DFT results

Calculations on Nb₃Ti₂Mo₄ [P-3m1, #164] (in the Nb₃W₂Mo₄ lattice) with DFT (r2SCAN) yield a mean distance to the nearest neighbour of 2.708 Å and a mean distance from the Ti site to its 14 nearest neighbours of 2.950 Å.
With DFT (r2SCAN), we obtain for TiW₃ [Immm, #71] (in the TiCr₃ lattice) a mean distance to the nearest neighbour of 2.515 Å and a mean distance from the W site to its first shell of neighbours of 2.656 Å.
With DFT (PBEsol), we obtain for CaAg₂S₂ [P-3m1, #164] (in the SrAg₂S₂ lattice) a mean distance to the nearest neighbour of 2.695 Å and a mean distance from the Ca site to its 6 nearest neighbours of 2.906 Å.
Calculations on Ti₂NbAu [P4/mmm, #123] (in the Zr₂NbAu lattice) with DFT (r2SCAN) yield a mean distance to the nearest neighbour of 2.934 Å and a mean distance from the Ti site to its 14 nearest neighbours of 3.157 Å.
Calculations on molybdenum (Mo) (under biaxial strain of +1.6% in the (110) plane, other dimensions fixed) with DFT (r2SCAN) yield a mean distance to the nearest neighbour of 2.743 Å, a shortest distance from Mo to its first shell of neighbours of 2.743 Å and a longest distance from Mo to its first shell of neighbours of 2.772 Å.
Calculations on PtNi5 [Cmmm] (on the lattice of CoNi5) with DFT (r2SCAN) yield a mean distance to the nearest neighbour of 2.413 Å and a mean distance from the Pt site to its 12 nearest neighbours of 2.487 Å.
With DFT (r2SCAN), we obtain for TiRuGa [Imma, #74] (in the ScRuGa lattice) a mean distance to the nearest neighbour of 2.622 Å and a mean distance from the Ti site to its 16 nearest neighbours of 3.081 Å.
With hybrid DFT (HSE06), we obtain for barium zinc tungstate (Ba₂ZnWO₆) [Fm-3m, #225] (under biaxial strain of +3.6% in the (110) plane, other dimensions fixed) a mean distance to the nearest neighbour of 2.150 Å, a shortest distance from O to its first shell of neighbours of 1.935 Å and a longest distance from O to its first shell of neighbours of 2.271 Å.
Calculations on rubidium hexabromoplatinate(IV) (Rb₂PtBr₆) [Fm-3m, #225] (in the Rb₂PtCl₆ lattice) with hybrid DFT (HSE06) yield a mean distance to the nearest neighbour of 2.707 Å and a mean distance from the Br site to its first shell of neighbours of 2.456 Å.
Calculations on BeZn3Te4 [P-4m2] (+2.4% biaxial strain in the (100) plane, other dimensions held) with DFT (r2SCAN) yield a mean distance to the nearest neighbour of 2.619 Å, a shortest distance from Te to its first shell of neighbours of 2.530 Å and a longest distance from Te to its first shell of neighbours of 2.688 Å.
Calculations on alpha-PbO2-type germanium(IV) oxide (shear strain of +1.5% between the [010] and [100] directions) with DFT (r2SCAN) yield a mean distance to the nearest neighbour of 1.864 Å, a shortest distance from O to its first shell of neighbours of 1.861 Å and a longest distance from O to its first shell of neighbours of 1.951 Å.
With DFT (r2SCAN), we obtain for Cs6Te2SeS [P3] (on the lattice of Fr6Te2SeS) a mean distance to the nearest neighbour of 3.417 Å and a mean distance from the Cs site to its first shell of neighbours of 4.206 Å.
Calculations on Ti₂TaAu [Ama2, #40] (in the Ti₂VAu lattice) with DFT (r2SCAN) yield a mean distance to the nearest neighbour of 2.563 Å and a mean distance from the Ta site to its 14 nearest neighbours of 2.906 Å.
Calculations on CuInSn [P42/mmc] (on the lattice of AuInSn) with DFT (r2SCAN) yield a mean distance to the nearest neighbour of 2.876 Å and a mean distance from the Cu site to its 8 nearest neighbours of 2.876 Å.
With DFT (r2SCAN), we obtain for La₂NiSi₃ [Pmm2, #25] (in the Sr₂NiSi₃ lattice) a mean distance to the nearest neighbour of 2.615 Å and a mean distance from the La site to its 12 nearest neighbours of 3.317 Å.
Calculations on ordered In₀.₇₅Al₀.₂₅P [I-42m, #121] (in the In₃AlAs₄ lattice) with DFT (r2SCAN) yield a mean distance to the nearest neighbour of 2.531 Å and a mean distance from the P site to its 4 nearest neighbours of 2.598 Å.
With DFT (PBEsol), we obtain for YInTe₂ [Pm, #6] (in the YAlTe₂ lattice) a mean distance to the nearest neighbour of 2.907 Å and a mean distance from the In site to its 7 nearest neighbours of 2.978 Å.
With DFT (r2SCAN), we obtain for AgZrRuRh [F-43m, #216] (in the MgZrRuRh lattice) a mean distance to the nearest neighbour of 2.752 Å and a mean distance from the Ag site to its 8 nearest neighbours of 2.752 Å.
Calculations on In₄AlAs₄Sb [R3m, #160] (shear strain of +0.75% between the [1-100] and [11-20] directions) with DFT (r2SCAN) yield a mean distance to the nearest neighbour of 2.608 Å, a shortest distance from In to its first shell of neighbours of 2.642 Å and a longest distance from In to its first shell of neighbours of 2.835 Å.
With DFT (r2SCAN), we obtain for NaAlS2 [C2] (on the lattice of NaAlSe2) a mean distance to the nearest neighbour of 2.447 Å and a mean distance from the S site to its 2 nearest neighbours of 2.278 Å.
Calculations on magnesium carbodiimide (MgCN₂) [R-3m, #166] (under biaxial strain of +1% in the (11-20) plane, other dimensions fixed) with hybrid DFT (HSE06) yield a mean distance to the nearest neighbour of 1.472 Å, a shortest distance from Mg to its first shell of neighbours of 2.214 Å and a longest distance from Mg to its first shell of neighbours of 2.228 Å.
Calculations on Al₄NAs₃ [Pmm2, #25] (in the Ga₄NAs₃ lattice) with DFT (r2SCAN) yield a mean distance to the nearest neighbour of 2.197 Å and a mean distance from the Al site to its first shell of neighbours of 2.225 Å.
Calculations on Zn₂GaAl₃O₈ [R-3m, #166] (under biaxial strain of +2.4% in the (0001) plane, other dimensions fixed) with DFT (r2SCAN) yield a mean distance to the nearest neighbour of 1.953 Å, a shortest distance from Zn to its first shell of neighbours of 1.986 Å and a longest distance from Zn to its first shell of neighbours of 1.994 Å.
Calculations on CdZn4S3Te2 [R3m] (+1.5% biaxial strain in the (11-20) plane, other dimensions held) with hybrid DFT (HSE06) yield a mean distance to the nearest neighbour of 2.444 Å, a shortest distance from Zn to its first shell of neighbours of 2.354 Å and a longest distance from Zn to its first shell of neighbours of 2.687 Å.